DFT results

In the lab, PrRu4Sb12 (Im-3) shows a bulk modulus of 111 GPa (filled skutterudite). r2SCAN predicts that PrRu4Sb12 (space group Im-3) has a shear modulus of 55.1 GPa, a Young's modulus of 141 GPa, a Poisson ratio of 0.27, a density of 8.19 g/cm³, a hydrostatic bulk modulus of 104 GPa and a universal anisotropy index of 0.38.

r2SCAN predicts that Ca6Mg2O (space group Fm-3m) has a shear modulus of 13.4 GPa, a Young's modulus of 35.0 GPa, a Poisson ratio of 0.30, a density of 1.89 g/cm³, a hydrostatic bulk modulus of 29.7 GPa and a universal anisotropy index of 5.7.

r2SCAN predicts that TaVPt6 (space group P4/mmm) has a shear modulus of 114 GPa, a Young's modulus of 298 GPa, a Poisson ratio of 0.31, a density of 19 g/cm³, a hydrostatic bulk modulus of 259 GPa and a universal anisotropy index of 0.34.

r2SCAN gives orthorhombic CaYMg$_{6}$ (space group Amm2) a shear modulus of 11.4 GPa, a Young's modulus of 30.9 GPa, a Poisson ratio of 0.36, a density of 2.20 g/cm³, a hydrostatic bulk modulus of 36.5 GPa and a universal anisotropy index of 13.

r2SCAN predicts that orthorhombic YRhPtAu (space group Pmmm) has a shear modulus of 68.5 GPa, a Young's modulus of 180 GPa, a Poisson ratio of 0.31, a density of 13.9 g/cm³, a hydrostatic bulk modulus of 162 GPa and a universal anisotropy index of 0.31.

r2SCAN gives trigonal HfNbSnB (space group P-3m1) a shear modulus of 79.5 GPa, a Young's modulus of 198 GPa, a Poisson ratio of 0.25, a density of 9.52 g/cm³, a hydrostatic bulk modulus of 129 GPa and a universal anisotropy index of 0.39.

r2SCAN gives C15 CuBe$_{2}$ a shear modulus of 141 GPa, a Young's modulus of 320 GPa, a Poisson ratio of 0.13, a density of 5.11 g/cm³, a hydrostatic bulk modulus of 146 GPa and a universal anisotropy index of 0.01.

r²SCAN+rVV10 gives monoclinic SrPdPtBi$_{2}$ (space group P2$_{1}$/m) a shear modulus of 16.5 GPa, a Young's modulus of 46.4 GPa, a Poisson ratio of 0.40, a density of 10.6 g/cm³, a hydrostatic bulk modulus of 80.4 GPa and a universal anisotropy index of 0.35.

r²SCAN+rVV10 gives monoclinic Zn$_{2}$(O$_{2}$)F$_{4}$ (space group C2/m) a shear modulus of 10.4 GPa, a Young's modulus of 27.0 GPa, a Poisson ratio of 0.30, a density of 3.28 g/cm³, a hydrostatic bulk modulus of 13.6 GPa and a universal anisotropy index of 14.

r2SCAN gives triclinic In$_{5}$Ga$_{2}$Sn (space group P-1) a shear modulus of 11.2 GPa, a Young's modulus of 31.0 GPa, a Poisson ratio of 0.38, a density of 6.93 g/cm³, a hydrostatic bulk modulus of 43.6 GPa and a universal anisotropy index of 2.4.

r²SCAN+rVV10 gives monoclinic AgCdInSe$_{3}$ (space group Cm) a shear modulus of 12.5 GPa, a Young's modulus of 34.8 GPa, a Poisson ratio of 0.39, a density of 5.67 g/cm³, a hydrostatic bulk modulus of 53.4 GPa and a universal anisotropy index of 1.5.

r2SCAN predicts that tetragonal Ta$_{2}$VAu$_{2}$ (space group I4/mmm) has a shear modulus of 54.8 GPa, a Young's modulus of 151 GPa, a Poisson ratio of 0.38, a density of 16.1 g/cm³, a hydrostatic bulk modulus of 206 GPa and a universal anisotropy index of 0.79.